Hf$_4$FeN$_2$ (space group Cmcm, orthorhombic) | r²SCAN (remark: the magnetic order is undecided) | largest atomic moment 1.31 μB | magnetisation 0.00 T | size of the spin polarisation at Fermi level 0.00 % | lead of parallel spins over the best other order -3 meV per magnetic atom
Mn$_6$Ga$_2$C (space group Fm-3m, cubic) | r²SCAN | largest atomic moment 3.04 μB | magnetisation 0.00 T | size of the spin polarisation at Fermi level 0.00 % | lead of parallel spins over the best other order -51 meV per magnetic atom
FeCrWO$_6$ (space group P4$_2$nm, tetragonal) | r²SCAN+U | largest atomic moment 3.97 μB | magnetisation 0.25 T | lead of parallel spins over the best other order -73 meV per magnetic atom
Ti$_4$CrTe$_2$ (space group I4/mcm, tetragonal) | r²SCAN | largest atomic moment 0.54 μB | magnetisation 0.00 T | size of the spin polarisation at Fermi level 0.00 % | lead of parallel spins over the best other order -4 meV per magnetic atom
PdPt$_4$ (space group Immm, orthorhombic) | r²SCAN (remark: the magnetic order is undecided) | largest atomic moment 0.31 μB | magnetisation 0.21 T | size of the spin polarisation at Fermi level 17 % | lead of parallel spins over the best other order 2 meV per magnetic atom
La$_4$Co$_2$Sn$_5$ (space group C2/m, monoclinic) | r²SCAN | largest atomic moment 1.67 μB | magnetisation 0.00 T | size of the spin polarisation at Fermi level 0.00 % | lead of parallel spins over the best other order -12 meV per magnetic atom
MgV$_5$O$_{10}$ (space group P1, triclinic) | r²SCAN+U | largest atomic moment 1.46 μB | magnetisation 0.47 T | lead of parallel spins over the best other order 3 meV per magnetic atom
Ba2CuO3 (space group Immm) | r²SCAN+rVV10 | largest atomic moment 0.41 μB | magnetisation 0.00 T | lead of parallel spins over the best other order -51 meV per magnetic atom